First-principles data

| crystal | system | method | remark | result |
|---|---|---|---|---|
| AlN (aluminum nitride) | zirconium–germanium defect pair (Zr<sub>Al</sub>–Ge<sub>Al</sub>), energetically preferred configuration in each charge state | r2SCAN | not checked against measurements | relaxation volume in charge state -1 with the Fermi level at the valence band maximum 16.4 Å³; relaxation volume (charge state -1, electron reservoir at the CBM) 9.7 Å³; change in formation energy per unit tensile biaxial strain in the (001) plane for charge state -1 with the Fermi level at the valence band maximum -412 meV/%; lowest slope of formation energy vs. tensile strain among defect orientations, uniaxial stress along [100], charge -1, Fermi level at the valence band maximum -148 meV/%; formation energy change per unit tensile strain under [100] uniaxial stress, highest value over orientations, q = -1, E<sub>F</sub> at the valence band maximum -146 meV/% |
| gadolinium-doped Hf<sub>0.5</sub>Zr<sub>0.5</sub>O<sub>2</sub>, monoclinic P21/c polymorph, 12.5% cation-site substitution, 3.12% of O sites vacant as compensation | in-plane lattice fixed to the polar phase's (001) plane at 0% biaxial strain, most stable orientation of this phase, one Hf<sub>14</sub>Zr<sub>14</sub>Gd<sub>4</sub>O<sub>62</sub> special quasirandom structure | LDA | not checked against measurements | energy relative to the polar o-phase (Pca2_1) film -6.8 meV per formula unit |
| amorphous In-Ga oxide (In:Ga = 1:2) | O atom (bonded to 1 In and 2 Ga at 1.81 to 2.19 Å), defect-free, quenched sample 8 | LAK on r²SCAN geometries | such values missed their lab check; a learned potential made the glass | ¹⁷O quadrupolar coupling constant C_Q 5.31 MHz |
| GaN (gallium(III) nitride) | fluorine–calcium defect pair (F<sub>i</sub>–Ca<sub>Ga</sub>), q = -1, point group C1 | PBEsol at r²SCAN's lattice | - | defect bond length d_F-Ga (shortest) 2.064 Å |
| rock salt Zn0.67Mg0.33O with Hf on 4.17% of the cation sites and compensating vacancies on 4.17% of the cation sites | stress-free, one quasi-random Zn28Mg16Hf2O48 cell | HSE06 on r²SCAN+rVV10 geometries | this method missed its lab check | calculated energy band gap (counting any defect levels) 3.7 eV |
| tetragonal rutile stannic oxide | zinc replacing tin (Zn<sub>Sn</sub>), spin magnetic moments of 1 and 0 μB in charge states -1 and -2, respectively | DD-r²SCAN | such values missed their lab check | vertical emission energy for recombination of a conduction band electron with the defect in charge state -1 0.71 eV; vertical photoionization energy for electron emission from charge state -2 3.14 eV; vertical luminescence energy for valence-band hole capture, initial defect charge -2 0.85 eV; vertical optical transition energy for hole ionization at q = -1 3.28 eV |
| bare W(110) | ordered monolayer of the carboxylic acid C7H5F9O2 (R-COOH → RCOO* + ½ H2, R = 1H,1H,2H,2H-perfluorohexyl), 2.36 molecules per nm², 1 per cell | rev-vdW-DF2 | this kind of calculation missed its lab check; such changes were mostly too negative; a carboxylate has bent over, and binds through its carbon too | work function change upon coating 0.26 eV |
| sapphire (aluminum oxide) | zinc–carbon defect pair (Zn<sub>Al</sub>–C<sub>O</sub>), net charge +1 e | r2SCAN | such values missed their lab check | initial-state chemical shift of the oxygen 1s binding energy for one atom 2.9 Å from the centre of the defect, referenced to the perfect lattice 0.00 eV; initial-state chemical shift of the oxygen 1s binding energy for one atom 3.0 Å from the centre of the defect, referenced to the perfect lattice 0.64 eV; initial-state ΔE<sub>B</sub>(O 1s), defective minus perfect crystal, for a single atom 3.2 Å from the defect centre (lower signed value of 2 site types there) -0.10 eV; initial-state chemical shift of the oxygen 1s binding energy, referenced to the perfect lattice, for the atom with the higher value of 2 distinct kinds lying 3.2 Å from the centre of the defect 0.52 eV; initial-state chemical shift of the oxygen 1s binding energy for one atom 4.7 Å from the centre of the defect, referenced to the perfect lattice 0.72 eV; initial-state chemical shift of the oxygen 1s binding energy for one atom 4.8 Å from the centre of the defect, referenced to the perfect lattice 0.75 eV |